DFT results

At the MACE-MPA-0 (machine-learned potential) level, PbGe2 (space group C2/m) shows a V/N of 28.9 A^3/atom. According to r2SCAN, YCo3B2 (space group P6/mmm) (15 GPa) has a lowest Γ-point phonon frequency excluding acoustic modes (imaginary reported as negative) of 181.4 cm-1. At the LDA level, Rb2TeS2 (space group Cmc21) (biaxial ε∥ = +2%, (001) plane) shows an energy relative to the unstrained structure of 3.770 meV atom⁻¹ and a mean in-plane stress (negative in compression) of 0.992 GPa. According to HSE06, PbCdSSe (space group P63mc) (on the lattice of HgCdSSe) has a lowest Γ-point phonon frequency excluding acoustic modes (imaginary reported as negative) of -35.76 cm-1.